Calculated properties

Crystal & Space group & Case & Method & Remark & Result \\
\hline
4H-SiC & P63mc & complex of a B-for-C substitution and O in an interstitial position, 4H polytype, charge +2, spin 1/2, on the quasi-cubic site of C, about Cs symmetry, nucleus: C with 4 Si at 1.86 to 1.91 Å, 3.13 Å from the atom with the most spin, mean of 2 alike & r²SCAN on HSE06 geometries & in a test radical the isotropic part was over 25% off the all-electron value & isotropic ¹³C hyperfine coupling constant 7.77 MHz; ¹³C anisotropic hyperfine parameter b (A∥ = a + 2b) 4.25 MHz \\
C & Fd-3m & Mg substitutional, charge 0, spin 1, about C3v symmetry, nucleus: C with 4 C at 1.53 to 1.54 Å, 3.7 Å from the atom with the most spin, mean of 6 alike & PBEsol on HSE06 geometries & not a gapped ground state in this method & isotropic ¹³C hyperfine coupling constant 2.34 MHz; ¹³C anisotropic hyperfine parameter b (A∥ = a + 2b) 0.70 MHz; site spin magnetisation (Voronoi-cell integration) 0.009 electrons \\